Simulation summary

formula & space group & method & result \\
\hline
Cs4LaSc3P8S28 & C2 & HSEsol & computed energy gap including spin-orbit interaction 3.15 eV; density ρ 2.75 g/cc; energy above the convex hull of competing phases 17 meV atom⁻¹ \\
monoclinic SrCa7Nb16O32 & No. 8 & r2SCANh & computed energy gap including spin-orbit interaction 2.04 eV; density ρ 5.58 g/cc; energy above the convex hull of competing phases 3 meV atom⁻¹ \\
Sr7ZnTa32O88 & P312 & HSE06 & computed energy gap including spin-orbit interaction 4.78 eV \\
Cu9Al27As18Se17S & Pmm2 & r2SCANh & computed energy gap including spin-orbit interaction 1.98 eV; density ρ 4.20 g/cc; energy above the convex hull of competing phases 13 meV atom⁻¹ \\
orthorhombic Sr15CaSc32O64 & No. 42 & HSE06 & computed energy gap including spin-orbit interaction 4.46 eV \\
cubic BaMg12Cd3Te16 & No. 217 & HSEsol & computed energy gap including spin-orbit interaction 2.55 eV; density ρ 4.24 g/cc; energy above the convex hull of competing phases 40 meV atom⁻¹ \\